Simulation summary

We ran r2SCAN+rVV10 on the neutral silicon vacancy (V_Si) (5-fold site) in La2Ni4GeSi3 [P-4m2, no. 115] (30-atom supercell) and found that its density of states within about 0.4 eV of the Fermi level is 0.563 states/eV per atom.
When the (001) surface of MgAgCl3 [P21/m] (17.7 Å film) is calculated with DFT (PBEsol), the electron affinity is 4.02 eV.
When the (10-10) CeSn surface [P63/mmc, no. 194] (3.8 Å thin film) is calculated with BEEF-vdW (remark: doubtful: it includes the strain energy of another functional's geometry), the surface energy is 0.75 J/m².
We ran r2SCAN+D3(BJ)-ATM on the neutral scandium vacancy (V_Sc) (site 3 of 3) in Y2Sc5InN8 [C2/m, no. 12] (32 atoms per supercell, pure elements as reference) and found that its formation energy is 9.82 eV.
When Ru6RhAl7 [P4/mmm, no. 123] is calculated with PET-OMat-S (machine-learned potential), the shear modulus (Hill average) is 98.73 GPa, the Young's modulus (Hill average) is 253.2 GPa, the elastic constant C11 is 291.9 GPa, the elastic constant C12 is 143.9 GPa, the elastic constant C13 is 144.9 GPa and the elastic constant C33 is 293.9 GPa.
When the neutral vanadium vacancy (Vac_V) (next to 8 Ru) in V5Ru6Si [Cmmm, no. 65] (36-atom supercell) is calculated with OFR2, the density of states within about 0.4 eV of the Fermi level is 0.961 states/eV per atom.
We ran DFT (r2SCAN) on YNi2Ga [R-3m] and found that its formation energy is -0.54 eV per atom.
We ran SOGGA on a 2D sheet of PbZnSeTe [P3m1, no. 156] (2-layer-thick film) and found that its hole mass (harmonic mean over directions) is 1.005 m_e.
We ran rev-vdW-DF2 on phosphorus replacing tellurium (P_Te) (7-fold site) in Sc7Si2Te2 [Imm2, no. 44] (1 in every 6 substituted) and found that its density of states within about 0.4 eV of the Fermi level is 1.021 states/eV per atom.
We ran DFT (PBEsol) on Ti4Fe [I4/m, no. 87] (remark: without LO-TO splitting) and found that its highest zone-center phonon is 283 cm⁻¹.
We ran r2SCAN+rVV10+SOC on the (100) Zr2IrPtSi2 surface [Pmn21, no. 31] (3.9 Å thin film) (remark: doubtful: the average over energy may be far from the value at the Fermi level itself, and can even change the other way) and found that its density of states within about 0.2 eV of the Fermi level is 0.782 states/eV per atom.
When aluminum replacing silicon (Al_Si) (site 1 of 3) in Sr4GaSi3 [Pmm2, no. 25] (1 in every 12 substituted) is calculated with DFT (PBEsol), the density of states within about 0.4 eV of the Fermi level is 0.456 states/eV per atom.
We ran DFT (r2SCAN) on I substituting for S in Sc4InS2 [P21/m] (1 in 8) and found that its substitution energy is 3.72 eV.
We ran HSE06+D3(BJ) on InGa2TeSSe [Cm, no. 8] and found that its calculated band gap is 1.47 eV.
When a neutral carbon interstitial (C_i) in Y2Sc2Ge2N [I4/mmm, no. 139] (35-atom supercell) is calculated with mBEEF, the density of states within about 0.4 eV of the Fermi level is 0.468 states/eV per atom.
When BaIrNiAs2 [I-4m2, no. 119] is calculated with rev-vdW-DF2, the density of states within about 0.2 eV of the Fermi level is 0.911 states/eV per atom.
We ran DFT (r2SCAN) on the (101) L10 NbIr surface (9.1 Å thin film) (remark: doubtful: the cells may differ in a second way, such as a distortion that only some of them made, so their differences needn't come from the stated change) and found that its work function is 4.59 eV.
When Sc5Co2In4 [Pbam] is calculated with r2SCAN+rVV10, the volume is 19.3 Å³ per atom.
We ran hybrid DFT (HSE06) on the neutral copper vacancy (V_Cu) (next to 8 Au, 2 Cu and 2 Ni) in NiAu4Cu3 [Pmmm, no. 47] (32-atom supercell) and found that its density of states within about 0.4 eV of the Fermi level is 0.283 states/eV per atom.
We ran hybrid DFT (HSE06) on the (110) CuZnAs surface [F-43m, no. 216] (10.1 Å thin film) and found that its calculated band gap is 0.00 eV.
We ran PET-OMat-S (machine-learned potential) on Y2Rh3Si [P63/mmc] and found that its volume is 17.5 Å³ per atom.
When Y2CuTe [Cmcm] is calculated with DFT (r2SCAN), the lattice constant a is 4.096 Å, the lattice constant b is 22.77 Å, the lattice constant c is 4.382 Å, the density is 5.996 g/cm³, the mean distance to the nearest neighbour is 2.898 Å and the shortest distance between two atoms is 2.662 Å.
When the (10-10) Pt3Cu2 surface [P-3m1, no. 164] (7.0 Å thin film) is calculated with hybrid DFT (HSE06), the density of states within about 0.2 eV of the Fermi level is 0.500 states/eV per atom.
We ran HSE12 on the (010) Sr2CdSb2 surface [Cmc21, no. 36] (8.8 Å thin film) and found that its calculated smallest direct gap is 1.309 eV.